With MACE-MPA-0+D3(BJ) (machine-learned potential), we obtain for ordered Zn0.5Mg0.5BrI (#25) a Voigt–Reuss–Hill shear modulus of 8.22 GPa, a Hill-averaged Young's modulus of 20.79 GPa and a ν_H of 0.264.